First-principles data

Within r2SCAN, a S_Se center (6-fold site) in ZrSc6Se8 (I4/mmm, no. 139) (on 1 of 16 sublattice sites) is found to have a density of states within about 0.4 eV of the Fermi level of 0.519 states/eV per atom.